With r²SCAN+rVV10, we obtain for the (0001) surface of TlLaSe2 [R-3m] an ionization potential (IP) of 4.6 eV.
Calculations on the (100) surface plane of AsHgLiO4 [No. 82] with r2SCAN yield an ionization potential (IP) of 7.8 eV.
With r²SCAN+rVV10, we obtain for the (001) surface of TlGeS2 [Pnma] an ionization potential (IP) of 5.3 eV.
With r2SCAN, we obtain for the (110) surface of MgTe [F-43m] an ionization potential (IP) of 6.1 eV.